Simulation summary

DFT-PBEsol run on tetragonal yttrium indium oxide Y6In3O2 (space group I4/mmm), (101) slab, 9.1 Å thick film finished: surface energy γ = 1.05 J/m2
optPBE-vdW run on monoclinic Nb4MnMo intermetallic (space group P2/m) finished: electronic DOS in a window of about ±0.4 eV centered on the Fermi energy = 0.716 states/eV per atom
HISS run on monoclinic magnesium cadmium telluride Mg2CdTe3 (space group Cc), (010) slab, 20.5 Å thick film (remark: doubtful: it includes the strain energy of another functional's geometry) finished: surface energy γ = 0.33 J/m2
SOGGA run on triclinic mercury(II) tellurite (HgTeO3) (space group P-1), Cd_Hg (5-fold site), 1-in-8 replacement (remark: doubtful: it includes the strain energy of another functional's geometry) finished: ΔE_sub = -1.68 eV
DFT-r2SCAN run on rhombohedral K5AuBi2 intermetallic (space group R-3m), K_Au^×, 32 atoms/cell finished: mean radial displacement of the defect's first coordination shell (positive outward) = 0.207 Å, displacement d_max of the most displaced host atom = 0.694 Å
r2SCAN+SOC run on tetragonal Ti3MoGa2 intermetallic (space group P4/mmm), (110) slab, 11.3 Å thick film finished: surface energy γ = 1.98 J/m2
DFT-r2SCAN run on CoO8Cl2 (space group R-3), sheet, 2 layers finished: electron affinity = 5.95 eV
DFT-HSE06 run on EuNiSi2 (space group Cmcm), (001) surface, 4.0 Å film (remark: not the ground state) finished: total magnetic moment per atom = 1.88 μ_B/atom
DFT-PBEsol run on orthorhombic In3Ga5P7As (space group Pmm2), Vac_In^× (site 1 of 3), 32-atom supercell, elemental reference states (remark: doubtful) finished: formation energy = 3.91 eV
DFT-HSE06 run on monoclinic BaCaGeS4 (space group P21/m), Cl_S (site 1 of 3), 1-in-16 replacement finished: ΔE_sub = 0.34 eV
DFT-HSE06 run on tetragonal NaAgGaAlO4 (space group I-4) (remark: doubtful: the cell and its end members may not have kept one structure) finished: enthalpy of mixing ΔH_mix from the I-4 end members Ag2GaAlO4 and Na2GaAlO4 = 0.639 meV atom⁻¹
DFT-r2SCAN run on orthorhombic calcium copper oxide CaCu2O4 (space group Pmna) finished: ΔHf = -1.46 eV/atom